DFT results

rev-vdW-DF2 run on a parallel bilayer of BN in Ab Bc stacking, under a vertical pressure of 8 GPa, sites lettered from the bottom, anions in capitals (remark: not checked against measurements; sensitive to the choice of valence shells) finished: interlayer gap Δz between the interfacial atomic planes = 2.895 Å
r2SCAN+rVV10 run on AlMe3 adsorbed on α-cristobalite SiO2(101) with 4.9 Si-CH3 per nm², adsorbed as the whole molecule, 0.61 per square nanometre finished: deformation energy of the surface = 0.04 eV, energy cost of distorting the adsorbate from its free geometry to its adsorbed geometry = 0.02 eV, adsorbate-surface interaction energy relative to the deformed fragments = -0.48 eV, non-local van der Waals contribution to the adsorption energy = -0.26 eV
transition-state theory on r2SCAN+rVV10 run on bare Ru(0001), reaction Hf(NMe2)4 → C8H23HfN4* + H* (by C-H scission; Hf(NMe2)4 = tetrakis(dimethylamido)hafnium) at a full inhibitor layer of N,N-dimethylaniline (bound by PhNMe2 → C8H10N* + ½ H2; 1.9 per nm²), 1.57 nm² cell, gas at 10 Pa (remark: not checked against measurements; assumes that the H is carried off; the inhibitors move aside, over an unknown barrier; with estimated vibrations) finished: base-10 logarithm of the per-site net rate in s⁻¹ at 150 °C, assuming no competing reactions = -11.4, base-10 logarithm of the per-site net rate in s⁻¹ at 250 °C, assuming no competing reactions = -10.5, base-10 logarithm of the per-site net rate in s⁻¹ at 350 °C, assuming no competing reactions = -9.9
DFT (r2SCAN) run on a-In–Ga–Zn–O with cation ratio In:Ga:Zn = 1:3:6, O atom (bonded to 1 In, 1 Ga and 1 Zn; 3.56 Å from the defect) at interstitial H (charge +1; as a hydroxyl; nearest metals Zn at 2.5 Å, Zn at 2.5 Å, In at 2.7 Å, Ga at 2.9 Å and Zn at 3.0 Å) (remark: not checked against measurements; a learned potential made the glass; the structure isn't a minimum in HSE06; without the cell's charged background, about 0.2 eV higher per unit of positive charge; with the core hole its sign may differ) finished: initial-state chemical shift of the O 1s binding energy from its mean in the defect-free film = 0.26 eV, initial-state O 1s core-level shift (CLS) from the same atom's binding energy in the pristine structure = 0.04 eV
HSE06 on r2SCAN geometries run on amorphous InGaZnO₄ with a low mass density of 4.75 g cm⁻³, In atom (neighbours O at 2.05, 2.06, 2.07 and 2.11 Å; nearest metal Ga at 2.89 Å; 2.97 Å from the defect) at an O vacancy (charge +2; the missing O was bonded to 2 In and 2 Zn; nearest metals Zn at 1.9 Å, Zn at 2.3 Å, In at 2.3 Å, In at 3.0 Å and Zn at 3.3 Å) (remark: such values missed their lab check, which had only other elements; a learned potential made the glass; the structure isn't a minimum in HSE06; includes a lasting rearrangement of the glass) finished: indium-115 quadrupolar coupling C_Q = 343 MHz, asymmetry parameter η of the electric field gradient tensor = 0.83
DFT (LDA) run on vacancy-compensated Sb-doped ZrO₂ (monoclinic, P21/c) with 18.8% Sb on cation sites and 4.69% vacancies on O sites, relaxed lattice parameters and positions (zero stress), one Zr₂₆Sb₆O₆₁ SQS, no configurational averaging finished: mean static k value at fixed strain = 22.3, ε_min^S (static, smallest principal value) = 19.1, intermediate principal component of the static permittivity tensor (clamped) = 22.6, largest principal static relative permittivity ε^S = 25.1
PBE0-D3(BJ)//ωB97X-D3(BJ) run on gas-phase ion-pair formation e⁻ + GeMeF3 → GeMeF2⁺ + F⁻ + e⁻ (remark: not checked against measurements) finished: minimum energy thermochemically required for the reaction at 0 K = 10.41 eV
transition-state theory on r2SCAN+rVV10 run on W(110) (clean surface), reaction HfCp(NMe2)3 → C11H22HfN3* + H* (by C-H scission; HfCp(NMe2)3 = (cyclopentadienyl)tris(dimethylamido)hafnium) at a full inhibitor layer of (dimethylamino)trimethylsilane (bound by SiMe3(NMe2) → SiC5H14N* + ½ H2; 2.0 per nm²), A = 1.48 nm², P = 10 Pa (remark: not checked against measurements; assumes that the H is carried off; the inhibitors move aside, over an unknown barrier; with estimated vibrations) finished: base-10 logarithm of the per-site net rate in s⁻¹ at 150 °C, assuming no competing reactions = -12.2, base-10 logarithm of the per-site net rate in s⁻¹ at 250 °C, assuming no competing reactions = -11.2, base-10 logarithm of the per-site net rate in s⁻¹ at 350 °C, assuming no competing reactions = -10.6
PBEsol ΔSCF on r2SCAN+rVV10 geometries run on clean (1̄11) face of HfO₂ in the monoclinic phase, surface Hf atom (bonded to 6 O and H, and to Si of the adsorbate; 0.8 Å below the adsorbate-free surface's top heavy atom) beside reacted Si2H6 (split into SiH3 (on O) and SiH3 (on Hf)), surface coverage 0.76 nm⁻² (remark: its lab check passed, but had no case like this; its calibration, in a metal, may not carry over; other products may be lower; less sure for a transition metal in a compound) finished: Hf 4f7/2 BE (vs. E_vac of the adsorbate-free surface, one-point calibration to experiment) = 21.07 eV
transition-state theory with Eckart tunneling on PW6B95-D3(BJ)//ωB97X-D3(BJ) run on gas-phase abstraction Ru(CH2CHCHCH2)(PhEt) + Cl → Ru(cyclo[C(CHCH3)CHCHCHCHCH])(CH2CHCHCH2) + HCl, PhEt: ethylbenzene (remark: not checked against measurements; in ωB97M-V at 300 °C it's limited by collisions, so only an upper bound; overstated, as the saddle lies below the reactants; the pair may be trapped as a complex) finished: log10 k at 100 °C (high-pressure limit, k in cm³ molecule⁻¹ s⁻¹) = -9.4, log10 k at 200 °C (high-pressure limit, k in cm³ molecule⁻¹ s⁻¹) = -9.4, log10 k at 300 °C (high-pressure limit, k in cm³ molecule⁻¹ s⁻¹) = -9.3, log10 k at 400 °C (high-pressure limit, k in cm³ molecule⁻¹ s⁻¹) = -9.3
DFT (r2SCAN) run on an extra Y atom in amorphous Si3N4, charge +2, mean over cells' lowest sites (remark: a learned potential made the glass; the guest binds to a flaw of the glass in some cells; charge or spin leaves the guest in some cells; an electronic state is unsure) finished: net atomic charge of Y from Bader analysis = 2.02 e, spin moment of the whole cell (N↑ − N↓) = 1 Bohr magnetons
r2SCAN on r2SCAN+rVV10 geometries run on NiAl(110) (clean surface), O atom (bonded to N, and to Al of the surface) of intact adsorbed NO, surface coverage 1.08 nm⁻² finished: Bader charge on O in the ground state = -0.83 e, Bader atomic charge q(O) in the core-hole final state, hole charge counted = -0.57 e, increase in the adsorbate's Bader electron population with the core hole (an overestimate of the charge transfer) = 0.70